DFT results

a Σ17(410) grain boundary in W with F in hole 1 was studied in r2SCAN (CP2K, on a learned potential's structure), where its specific resistance equals 1.336 fΩ m².
oxygen on a monolayer of Ru on Pt(111), after 25 L of O2 at 450 K was studied in r2SCAN (VASP), where its Ead of the most recently adsorbed O atoms equals -2.77 eV and its average E_ads of O equals -3.06 eV.